DFT results

| formula | space group | functional | volume per atom [Å^3/atom] |
|---|---|---|---|
| Tl₅Nd₃ | Cmcm, No. 63 | r2SCAN meta-GGA | 28 |